Computed values

* trigonal Ir1 O6 Ru1 Sr1 in P312, neutral oxygen interstitial, 27-atom cell: hybrid DFT (HSE06) (remark: doubtful) calculated widest gap near the Fermi level 1.515 eV, calculated gap between filled and empty levels 1.515 eV, net spin moment of the cell 3 μB, largest spin moment on one atom 1.991 μB
* trigonal Bi1 K3 Nb2 O9 in P-3m1: hybrid DFT (HSE06) calculated widest gap near the Fermi level 2.586 eV, calculated gap between filled and empty levels 2.586 eV
* Fr2CdTe2 in Ibam: r2SCAN50 calculated widest gap near the Fermi level 4.482 eV, calculated gap between filled and empty levels 4.482 eV
* rhombohedral I6 K2 Sc1 Tl1 in R3, substitutional bromine on the iodine site (site 2 of 2), 1 in 24: DFT (LDA) calculated widest gap near the Fermi level 2.144 eV, calculated gap between filled and empty levels 2.144 eV